Computed values

## HfB2 (space group No. 191), Cu diffusing by the vacancy mechanism, substitutional on the Hf site, paired with V_Hf
RPBE on r2SCAN geometries results
remark: the same calculation in r2SCAN missed its lab check; may not be converged with the cell's size; an upper bound
activation energy of diffusion at a fixed vacancy concentration: 4.46 eV